Computed values

formula	space group	system	method	remark	result	experiment
La2PtAu	R3m	-	LDA+SOC	-	near-Fermi-level density of states (DOS, window half-width ≈ 0.2 eV) 0.578 states/eV per atom; Fermi-surface average of vF 3.649 10⁵ m/s	-
BaCu2Al	P63/mmc	-	r²SCAN+D3(BJ)-ATM	-	near-Fermi-level density of states (DOS, window half-width ≈ 0.2 eV) 0.506 states/eV per atom	-
EuZn2GaSi	I4mm	-	HSE06	-	near-Fermi-level density of states (DOS, window half-width ≈ 0.2 eV) 0.199 states/eV per atom; near-EF spin polarization -1.96 %; G_VRH 54.79 GPa; VRH-averaged elastic modulus E 128.0 GPa; C11 125.2 GPa; C12 27.88 GPa	-
LaFeGa5	P4/mmm	-	LDA	not the ground state; doubtful	near-Fermi-level density of states (DOS, window half-width ≈ 0.2 eV) 0.470 states/eV per atom	-
ordered W0.25Mo0.75C	Pmm2	-	HISS	-	near-Fermi-level density of states (DOS, window half-width ≈ 0.2 eV) 0.128 states/eV per atom	-
VGeP	P4/nmm	keeping the TaGeP lattice	HSE06	-	near-Fermi-level density of states (DOS, window half-width ≈ 0.2 eV) 0.184 states/eV per atom	-
Mo3Ag	P2/m	-	HSE12s	-	near-Fermi-level density of states (DOS, window half-width ≈ 0.2 eV) 0.481 states/eV per atom; Fermi-surface average of vF 5.079 10⁵ m/s	-
V2NiSi2	P4/mbm	-	r²SCAN	-	near-Fermi-level density of states (DOS, window half-width ≈ 0.2 eV) 0.847 states/eV per atom	-
Sc2CSb	P63/mmc	-	TM	-	near-Fermi-level density of states (DOS, window half-width ≈ 0.2 eV) 0.281 states/eV per atom	-
RhPtNi2Ge2	P4mm	-	r²SCAN	-	near-Fermi-level density of states (DOS, window half-width ≈ 0.2 eV) 0.417 states/eV per atom; unscreened plasma energy averaged over polarisation directions 3.667 eV; Drude ħω_p (ab-plane component) 3.718 eV; Drude plasma energy ħω_p along the c axis 3.564 eV; product of resistivity and electron mean free path, averaged over directions 16.30 10⁻¹⁶ Ω m²; product of resistivity and electron mean free path in the ab plane 16.52 10⁻¹⁶ Ω m²	-
In4AlPSb4	R3m	keeping the Ga4AlPSb4 lattice	PBEsol	-	near-Fermi-level density of states (DOS, window half-width ≈ 0.2 eV) 0.030 states/eV per atom	-
Ir2CuZn4	Cmmm	-	r²SCAN	-	near-Fermi-level density of states (DOS, window half-width ≈ 0.2 eV) 0.231 states/eV per atom	-
NbRuIrCo	Pmmm	-	HSE06	-	near-Fermi-level density of states (DOS, window half-width ≈ 0.2 eV) 0.467 states/eV per atom; Fermi-surface average of vF 5.956 10⁵ m/s	-
TiRh4	I4/mmm	on the lattice of CrRh4	LAK	-	near-Fermi-level density of states (DOS, window half-width ≈ 0.2 eV) 1.146 states/eV per atom	-
Zr2CO	R-3m	at 6 GPa	MS0	-	near-Fermi-level density of states (DOS, window half-width ≈ 0.2 eV) 0.269 states/eV per atom; Fermi-surface average of vF 6.899 10⁵ m/s	-
YCuNiB2C	I-4m2	-	N12	-	near-Fermi-level density of states (DOS, window half-width ≈ 0.2 eV) 0.465 states/eV per atom	-
WB2	Pmmn	-	TM	-	near-Fermi-level density of states (DOS, window half-width ≈ 0.2 eV) 0.151 states/eV per atom	-
rock-salt InP	Fm-3m	-	PBEsol	-	near-Fermi-level density of states (DOS, window half-width ≈ 0.2 eV) 0.531 states/eV per atom; Fermi-surface average of vF 7.500 10⁵ m/s; G_VRH 39.53 GPa; VRH-averaged elastic modulus E 102.7 GPa; C11 174.2 GPa; C12 40.92 GPa	InP (F-43m): shear modulus 34 GPa, Young's modulus 89 GPa
AlMoPt6	P4/mmm	-	r²SCAN	-	near-Fermi-level density of states (DOS, window half-width ≈ 0.2 eV) 0.744 states/eV per atom	-
SrAuZn2Sn	I4mm	-	WC	-	near-Fermi-level density of states (DOS, window half-width ≈ 0.2 eV) 0.370 states/eV per atom	-
Zr3Ga	Pm-3n	-	MS-B86bl	-	near-Fermi-level density of states (DOS, window half-width ≈ 0.2 eV) 1.068 states/eV per atom	-
Ta3MoO6	R3	on the lattice of V3MoO6	r²SCAN+D3(BJ)	-	near-Fermi-level density of states (DOS, window half-width ≈ 0.2 eV) 0.509 states/eV per atom	-
Ni3Sn-type Ni3In	-	+4.5% biaxial (11-20) strain at constant perpendicular cell length	PBEsol	-	near-Fermi-level density of states (DOS, window half-width ≈ 0.2 eV) 1.165 states/eV per atom; near-EF spin polarization -47.42 %; largest single-site spin moment (m_max) 0.229 μ_B; E_strained − E_unstrained 55.87 meV atom⁻¹; mean in-plane stress σ∥ (positive = tensile) 14.10 GPa	-
Sr2Mg2PdPtSi4	C222	+2.25% biaxial strain in the (100) plane, other dimensions held	r²SCAN+SOC	-	near-Fermi-level density of states (DOS, window half-width ≈ 0.2 eV) 0.317 states/eV per atom; E_strained − E_unstrained 12.29 meV atom⁻¹; mean in-plane stress σ∥ (positive = tensile) 4.236 GPa	-
ordered TiS1.5Te0.5	P3m1	-	HSE06	-	near-Fermi-level density of states (DOS, window half-width ≈ 0.2 eV) 0.231 states/eV per atom	-
Co2Si	Fm-3m	-	LDA	-	near-Fermi-level density of states (DOS, window half-width ≈ 0.2 eV) 1.490 states/eV per atom; Fermi-surface average of vF 2.951 10⁵ m/s; near-EF spin polarization -17.20 %; largest single-site spin moment (m_max) 0.130 μ_B	-
Hf2RhAu	P4/mmm	-	HISS	-	near-Fermi-level density of states (DOS, window half-width ≈ 0.2 eV) 0.638 states/eV per atom; Fermi-surface average of vF 5.140 10⁵ m/s	-
AgPdGa	P-6m2	keeping the MgPdGa lattice	HSE06	-	near-Fermi-level density of states (DOS, window half-width ≈ 0.2 eV) 0.277 states/eV per atom; Fermi-surface average of vF 11.29 10⁵ m/s	-
IrGe	P63/mmc	-	r²SCAN	-	near-Fermi-level density of states (DOS, window half-width ≈ 0.2 eV) 0.344 states/eV per atom; Fermi-surface average of vF 8.740 10⁵ m/s	-
BaMgAu2Sn	I-4m2	-	WC	-	near-Fermi-level density of states (DOS, window half-width ≈ 0.2 eV) 0.526 states/eV per atom	-
ZrMo4	R-3m	-	WC	-	near-Fermi-level density of states (DOS, window half-width ≈ 0.2 eV) 0.571 states/eV per atom	-
RuPdAl2	Fm-3m	-	PBEsol	-	near-Fermi-level density of states (DOS, window half-width ≈ 0.2 eV) 0.354 states/eV per atom; Fermi-surface average of vF 4.908 10⁵ m/s; unscreened plasma energy averaged over polarisation directions 4.917 eV; product of resistivity and electron mean free path, averaged over directions 14.01 10⁻¹⁶ Ω m²	-